DFT results

PET-OMAD-S (machine-learned potential) predicts that Au$_2$BiCa$_4$Pb (#166) (remark: without LO-TO splitting) has a highest optical phonon frequency at Γ of 183 cm^-1. PET-OMat-S (machine-learned potential) predicts that AlN$_2$Y (#166) (constrained to the ScAlN$_2$ lattice) (remark: without LO-TO splitting) has a highest optical phonon frequency at Γ of 728 cm^-1. PBEsol gives MgO$_2$Zn (#115) (at 8 gigapascals) a volumetric strain of -5.250 %. LDA gives tetragonal O$_2$Zr a calculated E$_{gap}$ of 3.90 eV. In experiments on it, the band gap is 5.8 eV (tetragonal).